First-principles data

[DFT (r2SCAN)] oxygen vacancy near the a-Al2O3/β-Ga2O3(-201) interface, distance to interface 2 = 1.0 Å, in a-Al2O3, Al coordination number 3 (remark: one site in one model; one charge is only metastable; the same calculation in HSE06 missed its lab check): (+1/0) trap energy level above the β-Ga2O3 valence band (E_T − E_V) = 3.23 eV